First-principles data

GGA-PBEsol predicts that the (100) surface of CaMgSi2P4 in I-4 (12.6 Å film) has an ionization potential of 5.30 eV. HSE gives neutral calcium on the lanthanum site in intermetallic BaCaLa in P4/nmm (24-atom cell) a density of states within about 0.4 eV of the Fermi level of 1.196 states/eV per atom. HSE predicts that GaGeSb in P-3m1 has a density of states within about 0.4 eV of the Fermi level of 0.051 states/eV per atom. BLYP gives the (110) surface of CdSn3Se4 in P4/mmm (14.7 Å film) a work function of 3.70 eV. PET-MAD-S 1.6 (machine-learned potential) predicts that lanthanum replacing yttrium in yttrium gold oxide (YAuO) in P4/nmm (1 in 8) has a substitution energy of 0.22 eV. r²SCAN gives the (100) facet of calcium gold silicide (CaAu<sub>2</sub>Si<sub>2</sub>) in I4/mmm (8.6 Å film) a mean distance to the nearest neighbour of 2.565 Å, a distance between the film's outermost nuclei of 6.709 Å and a shortest distance between two atoms of 2.333 Å. optB88-vdW predicts that the (010) facet of lanthanum gold silicide (La<sub>3</sub>Au<sub>2</sub>Si<sub>4</sub>) in C2/m (6.4 Å film) has a work function of 3.35 eV. HSE03 gives intermetallic ZrAuCu in P-6m2 a density of states within about 0.4 eV of the Fermi level of 0.541 states/eV per atom. rev-vdW-DF2 predicts that hafnium titanium niobium nitride (HfTi<sub>2</sub>NbN<sub>4</sub>) in P4mm has a density of states within about 0.4 eV of the Fermi level of 0.403 states/eV per atom. MACE-MPA-0 (machine-learned potential) gives indium replacing gallium in intermetallic LaPd<sub>2</sub>Ga in R-3m (1 in 8) a substitution energy of 0.33 eV. HSE predicts that tantalum replacing hafnium in hafnium silicide (Hf<sub>2</sub>Si) in I4/mcm (1 in 16) has a substitution energy of 0.20 eV. rev-vdW-DF2 predicts that Hf substituting for Y in YAlGe in I4/mmm (1 in 10) has a density of states within about 0.4 eV of the Fermi level of 0.428 states/eV per atom.